DFT results

formula	symmetry	functional	remark	energy of mixing from Ru2CoNi and Fe2CoNi in the Pmmm structure [meV/atom]
NiCoRuFe	Fmmm	BEEF-vdW	doubtful: it includes the strain energy of another functional's geometry	22.97